Simulation summary

Task: estimate the r2SCAN+rVV10 result for the reaction Hf-O + NH3 → Hf-NH2 + H-O of one molecule with one Hf-O bond in glassy La2Hf2O7 (in the product, for one typical 2.02 Å Hf–O bond, with the attacked Hf bonded to 6 O and the leaving O to 2 Hf and 1 La at 104° and 138° to the bond) (remark: a learned potential made the glass; other bonds change too; the attacked bond doesn't fully break).
Answer: Bader charge of the attacked Hf 2.60 e, Bader charge of the leaving O -1.37 e, Bader charge of the molecule's N -1.39 e and Bader charge of the transferred H 0.64 e